Calculated properties

Within optB88-vdW on rev-vdW-DF2 geometries, an ordered monolayer of the thiol C12H26S (R-SH → RS* + ½ H2, R = dodecyl) on bare β-Mo2N(001) (5.54 molecules per nm², 1 per cell) (remark: not checked against measurements; r2SCAN+rVV10's magnetism here may be an artefact; noisy by about 0.05 eV) is found to have a WF of the uncoated surface of 4.15 eV.
antipolar Pbca-Hf0.5Zr0.5O2 with 12.5% of the host cations replaced by scandium and 3.12% of the oxygen sites left vacant to compensate (εxx = εyy = +2% referred to the polar phase's (001) plane, this phase's own lowest-energy orientation, one SQS realization, Hf14Zr14Sc4O62) was studied in r2SCAN+rVV10, where its effective CN of O equals 3.4 and its average bond length of O equals 2.142 Å.
A chromium dopant on a silicon site in N2OSi2 (Cmc21) (charge -1, spin 3/2, about C1 symmetry, nucleus: Si with 1 O at 1.62 Å and 3 N at 1.66 to 1.74 Å, 3.02 Å from the atom with the most spin) was studied in DD-PBE0 on HSE06 geometries, where its N↑ − N↓ in the atom's Voronoi cell equals 0.010 electrons.
Ta_Si defect 2.3 Å beneath the Mo/Si-terminated tetragonal MoSi2(110) surface was studied in RPBE on rescaled rev-vdW-DF2 geometries (remark: the same calculation in rev-vdW-DF2 missed its lab check on pure metals), where its energy to replace one silicon atom with tantalum using the elemental solids as reservoirs equals 1.70 eV and its solute segregation energy (zero at the corresponding site 4.5 Å deep, negative where this site is more stable) equals -0.44 eV.
2L WS2 (R-type, AbA BcB → AbA CaC sliding) (εxx = εyy = +4%, atomic planes listed from the bottom, A/B/C for anions and a/b/c for cations) was studied in optB86b-vdW (remark: not checked against measurements; this method probably binds layers somewhat too strongly), where its interlayer binding energy per unit area equals 24.16 meV/Å², its energy barrier for interlayer sliding equals 16.94 meV per unit cell and its sliding energy barrier per unit area equals 1.802 meV/Å².
Within r2SCAN+rVV10 on r2SCAN geometries, an Rh atom dissolved interstitially in amorphous MgAl2O4 (defect charge 0, ensemble average over cells) (remark: not checked against measurements; a learned potential made the glass; a lower path may be missing) is found to have a migration barrier over 10 Å from the lowest-energy site of 2.21 eV.
O_i in a-Ga-Zn-O (Ga:Zn = 1:1) (at a site where it rests at charge 0 as a peroxide ion, with O bonded to Zn at 1.96 Å, Zn at 2.07 Å, and O bonded to Zn at 2.03 Å, Zn at 2.16 Å, Zn at 2.19 Å, Zn at 2.42 Å) was studied in HISS (remark: a learned potential made the glass; not checked against measurements, and a related check on crystals missed; a single hole may be bound too weakly; one site in one model; may include the glass's own relaxation; a lower form of another sort isn't counted), where its effective U parameter (correlation energy) equals -1.22 eV.
(Li, P) co-doped layered hexagonal AlN with 16.7% Li and 16.7% P on the cation sites, layers held flat (zero stress, one Al32Li8P8N48 special quasirandom structure (SQS)) was studied in r2SCAN+rVV10, where its effective CN of Al equals 4.3, its average bond length of Al equals 1.918 Å, its effective CN of Li equals 4.4, its average bond length of Li equals 2.025 Å, its effective CN of P equals 3.9 and its average bond length of P equals 1.704 Å.
Within HSE06 ΔSCF on r2SCAN geometries, a missing arsenic atom paired with gallium on the arsenic site in AsGa (charge +1, atom: Ga with 3 As at 2.40 to 2.41 Å, 3.6 Å from the defect) (remark: such values missed their lab check, which had only other elements; one k-point can split like atoms by about 0.3 eV) is found to have a Ga 2p core-electron binding energy shift (ΔCEBE) relative to the pristine lattice of 0.65 eV.
A Cl atom (bonded to Al) of gaseous chlorodimethylaluminium (AlMe2Cl) (isolated molecule) was studied in CCSD(T) with a fixed core hole on r2SCAN+rVV10 geometries (remark: its lab check passed, but lacked some of these elements), where its Cl 2p3/2 BE shift (reference: Cl attached to H in HCl vapor) equals -1.95 eV.
Within G0W0@ωB97X-D3(BJ)//ωB97X-D3(BJ), gaseous AlMe(NMe3) (name: methyl(trimethylamine)aluminium) (remark: not checked against measurements) is found to have a BE of occupied level 8 (levels counted from the highest, degeneracies grouped) of 16.8 eV, a BE of occupied level 9 (levels counted from the highest, degeneracies grouped) of 17.3 eV, a BE of occupied level 10 (levels counted from the highest, degeneracies grouped) of 20.7 eV, a BE of occupied level 11 (levels counted from the highest, degeneracies grouped) of 21.0 eV, a BE of occupied level 12 (levels counted from the highest, degeneracies grouped) of 23.8 eV and a BE of occupied level 13 (levels counted from the highest, degeneracies grouped) of 29.6 eV.
a shorted capacitor of polar (Pca21) Hf0.5Zr0.5O2 (001) between Ti-ended TiN(111) electrodes (8 cation planes thick, ordered alloy, rock-salt TiN strained to fit the film, abrupt single-domain model, polarization counted from cubic fluorite, with W in place of all the outermost cations and 1 O added for each outermost cation at its top interface) was studied in LDA on r2SCAN+rVV10 geometries (remark: not checked against measurements; sensitive to spin; such voltages were far off in lab checks, mostly with the wrong sign), where its built-in bias from the top-minus-bottom electron barrier difference at zero electric displacement equals 1.50 V.